* V adatom on free-standing O-doped 1H-WSe2 monolayer (one upper-face Se replaced by O), at the lowest-energy site: r2SCAN+rVV10 (remark: a lower state that displaces an atom of the sheet isn't counted) shortest V–Se distance d_min 2.55 Å